## PNbO4 in Cmcm
B3LYP results
average volume per atom: 17.1 Å3/atom

## RbInGeBr6 in P312, #149
LAK results
remark: doubtful: it relaxed to a cell whose proportions differ from the given one's by over 8%
average volume per atom: 36.6 Å3/atom

## Al2Ga2AsSb3 in Pmm2
TPSS results
average volume per atom: 28.0 Å3/atom

## BeS in P4/nmm, #129
PBEsol+D3 results
average volume per atom: 15.1 Å3/atom

## RbScGeCl6 in P312, #149
DFT-PBEsol results
average volume per atom: 30.8 Å3/atom

## Zr6Ta3IrRh2 in Cmmm
DFT-HSE06 results
average volume per atom: 18.9 Å3/atom

## Mg2Ge2PN3 in C2, #5
DFT-PBEsol results
average volume per atom: 13.7 Å3/atom

## Zr3Mo in P4/nmm, #129
HSE12+SOC results
average volume per atom: 21.3 Å3/atom